DFT results

When HfTa5 (Cmmm) is calculated with r²SCAN, the atomic volume is 19 Å3/atom.